Simulation summary

At the r2SCAN+rVV10 level, the etch step (*O)2SiF2 + H2O(g) → (*O)SiF2(OH) + *OH (H2O breaking the Si-O back bond; once the site has reacted with 1 HF) on a-SiO2 slab carrying 1.4 free OH per nm² of surface (at the Si that starts bonded to F at 1.58, F at 1.58, O at 1.59 and O at 1.60 Å, whose 1.60 Å bond breaks, 1.45 nm² cell) (remark: one patch of a glass that a learned potential made; one site of one small amorphous model; the surface is metastable, as it has a lower form; charges from the smooth valence density) shows a Bader charge of the reacting Si atom at the transition state of 3.28 e and a Bader charge of the reacting H atom at the transition state of 0.68 e.